| formula | case | functional | remark | result |
|---|---|---|---|---|
| gaseous TaH2⁻ | triplet, anion of: tantalum dihydride | ωB97X-D3(BJ) | a ground state's spin is unsure | Ta-H distance (center to ligand) 1.843 Å; H-Ta-H angle 131 degrees |
| gaseous TaH4 | - | PBE0-D3(BJ) | - | Ta-H distance (centre to ligand) 1.760 Å; intrinsic atomic orbital charge on the central Ta 1.10 e; Bader charge on the central Ta 1.96 e |